First-principles data

compound, symmetry, system, functional, remark, magnetization M [μB/atom]
Co5Pd4Ni, P3m1, +1% uniaxial strain along [1-100], DFT-PBEsol, doubtful, 1.09
Ag2CoSiTe4, I-42m, -, mBEEF, -, 0.37
Fe2PtNi3, P4/mmm, under biaxial strain of -1.6% in the (001) plane, DFT-r2SCAN, -, 1.30
Cu2MnSbS4, Fmm2, magnetic ordering: UUD, DFT-r2SCAN, -, 0.15
PuS, Pm-3m, -, HSEsol, -, 2.96
tetragonal spinel ZnV2O4, -, -, DFT-PBEsol, -, 0.00
LuVNO, P4/mmm, +3% biaxial strain in the (001) plane, DFT-r2SCAN, -, 0.00
Ca2RuO4, Cmce, -, DFT-HSE06, -, 0.29